DFT results

the aqueous cleavage of the Si-Cl bond of Si(SiH3)3-Cl (a cluster model of silicon after a halogen's etch) by water (helped by NH4⁺), 3 further explicit waters, etchant at 1 mol/L, direct path with no adduct by ωB97M-V/C-PCM//B3LYP-D4 (remark: this method missed its lab check; the change with temperature is unreliable) -> log10 of the pseudo-first-order Eyring rate constant per bond in s⁻¹ at 80 °C and 1 mol/L etchant 3.3
aqueous-phase Si–N bond breaking by H2SO4 in silicon nitride modeled by the Si(OH)3-NH2 cluster, 3 additional explicit water molecules, 1 M preassociated etchant, associative pathway by PBE0-D3(BJ)/SMD//B3LYP-D4 (remark: this method missed its lab check; the change with temperature is unreliable; ωB97M-V's Si-N barriers are far below those from measured etch rates) -> log₁₀(k_TST/s⁻¹) per bond (80 °C, [preassociated etchant] = 1 M) 8.7, log₁₀(k_TST/s⁻¹) per bond (160 °C, [preassociated etchant] = 1 M) 9.8